DFT results

crystal & symmetry & theory & remark & mixing enthalpy with respect to P4/mmm MgRh$_4$Zn$_2$Ge and P4/mmm CdRh$_4$Zn$_2$Ge [meV/atom] \\
\hline
MgCdRh$_8$Zn$_4$Ge$_2$ & #139 & BEEF-vdW & doubtful: it includes the strain energy of another functional's geometry & 2.266 \\